First-principles data

Co8Ge (R-3) by DFT (r2SCAN) => largest atomic moment 1.97 μB, magnetisation 1.71 T, size of the spin polarisation at Fermi level 67 %, lead of parallel spins over the best other order 211 meV per magnetic atom